First-principles data

Q: What does r²SCAN+rVV10 give for the etch step (*O)2SiF2 + CF3(g) → (*O)SiF2(CF3) + *O• (CF3• breaking the Si-O back bond, from the Si side) on α-quartz SiO2(0001) at an F density of 9.7 per nm² (A = 1.44 nm² per surface cell)?
A: The zero-point correction to the activation barrier (from the adsorbed state) is -0.03 eV, the zero-point correction to the transition-state energy (relative to the separated reactants) is -0.02 eV, the zero-point correction to the adsorption energy before reaction is 0.02 eV and the zero-point correction to the reaction energy (from the separated reactants to the product) is -0.01 eV.

Task: estimate the r²SCAN+rVV10 result for the reaction O-SiH(NMe2)2* + H2O → O-SiH(NMe2)(OH)* + HNMe2 (co-reactant's ligand exchange; following O-H* + SiH(NMe2)3 → O-SiH(NMe2)2* + HNMe2; the grafted Si is bonded to one O of the surface) on hydroxylated α-Al2O3 (0001) with a bridging OH density of 15.3 nm⁻² (lateral cell size 1.37 nm²).
Answer: zero-point correction to the activation barrier (from the adsorbed state) -0.02 eV, zero-point correction to the transition-state energy (relative to the separated reactants) 0.06 eV, zero-point correction to the adsorption energy before reaction 0.08 eV and zero-point correction to the reaction energy (from the separated reactants to the separated products) 0.10 eV

Q: What does r²SCAN+rVV10 give for the ligand transfer F* + Hhfac → hfac* + HF, which hands hfac to a top Ga atom (originally bonded to 3 N and 3 F) on GaN(0001) with three F for every four top Ga atoms (A = 1.40 nm² per surface cell) (remark: other bonds change too; the polar slab has an unscreened field)?
A: The zero-point correction to the activation barrier (from the adsorbed state) is -0.01 eV, the zero-point correction to the adsorption energy before reaction is -0.04 eV and the zero-point correction to the reaction energy (from the separated reactants to the separated products) is -0.10 eV.

Q: What does r²SCAN+rVV10 give for the etch step (*Si)2(*SiCl)SiCl → the surface without it + SiCl2(g) (SiCl2 leaving, with its neighbour's Cl; doped with As; As in place of a subsurface Si, two bonds from the site) on Si(100)-(2×1), with one Cl on each dimer atom (1.18 nm² cell) (remark: a state is metallic, and so sensitive to the k-mesh; the saddle covers only part of the step)?
A: The zero-point correction to the activation barrier is -0.04 eV.

Q: What does r²SCAN+rVV10 give for the reaction N-H* + HfBr4 → N-HfBr3* + HBr (first ligand exchange) on beta-Si3N4 (0001) surface, 6.0 NH2/nm² + 6.0 NH/nm² (lateral cell area of 1.50 nm²)?
A: The zero-point correction to the activation barrier (from the adsorbed state) is -0.04 eV and the zero-point correction to the adsorption energy before reaction is 0.04 eV.

Task: estimate the r²SCAN+rVV10 result for the etch step (*Ge)2GeF2 + HCl(g) → (*Ge)GeClF2 + *GeH (HCl breaking the Ge-Ge back bond; once the site has reacted with 1 F2) on fluorine-passivated Ge(100)-2×1 surface with one fluorine atom on each dimer atom (1.28 nm² slab model).
Answer: zero-point correction to the activation barrier (from the adsorbed state) -0.10 eV, zero-point correction to the transition-state energy (relative to the separated reactants) -0.04 eV, zero-point correction to the adsorption energy before reaction 0.06 eV and zero-point correction to the reaction energy (from the separated reactants to the product) 0.05 eV